Formula  Space group  Method  Result
orthorhombic Ca4CuAgN2  Amm2, orthorhombic  r2SCAN  interband contribution to ε_2 at 3 eV 5.3; interband contribution to ε_2 at 5 eV 3.0
monoclinic BiSeI  P21/m, monoclinic  r2SCAN+rVV10  electron m* (∥ b) 0.19 m_0; effective mass m_n* for electrons 8° away from the a axis 0.22 m_0; m_e* (8° from c*) 1.1 m_0
monoclinic Na3Mg2NpO6  C2/m, monoclinic  r2SCAN+U  saturation magnetic polarisation J_s 0.16 T
monoclinic NaInP2O7  P21/c, monoclinic  r2SCAN  mean atoms-in-molecules (AIM) charge on Na 0.91 e; mean atoms-in-molecules (AIM) charge on In 2.14 e; mean atoms-in-molecules (AIM) charge on P 3.88 e; mean atoms-in-molecules (AIM) charge on O -1.55 e